Simulation summary

Crystal, Case, Functional, Remark, C_Q(¹⁷O) [MHz], Electric field gradient asymmetry parameter
amorphous phase of InGaZnO4 (3 K/ps quench), "O atom (bonded to 1 In and 2 Ga; 2.56 Å from the defect) at interstitial H (charge -1; as H on metal; nearest metals In at 1.8 Å, Ga at 1.9 Å, Ga at 2.5 Å, Ga at 2.8 Å and In at 3.8 Å)", DFT (r2SCAN), such values missed their lab check; a learned potential made the glass; usually not the lowest form at this charge; includes a lasting rearrangement of the glass, 6.12, 0.54